First-principles data

Crystal; System; Functional; Remark; Bader charge on the reacting W atom in the transition state [e]; Bader charge on the reacting I atom in the transition state [e]; Bader charge on the reacting Hf atom in the transition state [e]; Bader charge on the reacting Cl atom in the transition state [e]
W(110) (clean surface); "reaction [I]* + HfCl4 → Cl* + [I]HfCl3* at a full inhibitor layer of iodoethane (bound by EtI → C2H4* + I* + ½ H2; 2.7 per nm²), less one molecule per cell,, 1.48 nm² supercell"; r²SCAN+rVV10; the reference layer relaxed to a lower form; -0.32; -0.41; 2.05; -0.68